Zn₆SSe₂Te₃ [#6] | MACE-MPA-0 (machine-learned potential) | V/N: 26.0 Å³/atom
HfZrSe₃Te [#156], biaxially strained by +2% in the (0001) plane | optPBE-vdW | V/N: 28.7 Å³/atom